DFT results

1. V₈Rh intermetallic (I4/mmm), +2.4% uniaxial strain along [001], other dimensions held: HSE06 calculated band gap 0.00 eV
2. Cs₂SeI₄ (I4/mmm): r²SCAN lowest optical phonon at the zone centre (negative if imaginary) 15.42 cm⁻¹
3. AgSc₄Zr intermetallic (P4/mmm): PBEsol+SOC density of states within about 0.2 eV of the Fermi level 1.518 states/eV per atom
4. LiCu₃ intermetallic (Pm3̄m), +2.4% shear strain between [110] and [001]: r²SCAN (remark: doubtful) mean Fermi velocity 7.669 10⁵ m/s
5. WTi₂Ru₅ intermetallic (Fmm2): r²SCAN density of states within about 0.2 eV of the Fermi level 0.950 states/eV per atom
6. Ir₂ZnAl intermetallic (P4/mmm): BLYP (remark: without LO-TO splitting) highest zone-center phonon 328 cm-1
7. molybdenum zirconium niobium nitride (MoZr₃Nb₂N₆) (P6̄m2): r²SCAN resistivity at 300 K 74.8 μΩ cm
8. Pt9Al2In (P-3m1): SCAN+rVV10 formation energy -0.71 eV/atom
9. potassium barium titanium oxide (KBaTi₂O₆) (Fm3̄m): r²SCAN volume 12.5 Å³/atom
10. WAu intermetallic (Cmme): r²SCAN density 19.00 g/cm³, mean distance to the nearest neighbour 2.731 Å, lattice constant a 3.263 Å, lattice constant c 9.154 Å, mean distance from the W site to its 12 nearest neighbours 2.889 Å
11. TaFeCSe₂ (P3m1): rVV10 density of states within about 0.2 eV of the Fermi level 0.438 states/eV per atom, shear modulus (Hill average) 33.90 GPa, Young's modulus (Hill average) 86.31 GPa, elastic constant C11 192.0 GPa, elastic constant C12 43.43 GPa, elastic constant C13 30.03 GPa
12. BaSiF₆ (Fm3̄m): PET-MAD-S 1.6 (machine-learned potential) formation energy -3.77 eV/atom [experiment: BaSiF6 (R-3m): formation enthalpy = -2894 kJ/mol (298 K)]